Simulation summary

1. COS(ads) on clean Rh(111), adsorbed without dissociation, 1.01/nm²: rev-vdW-DF2 (remark: at best metastable, as a reacted form is lower in r2SCAN+rVV10) minimum S-Rh distance between adsorbate S and surface Rh 2.34 angstrom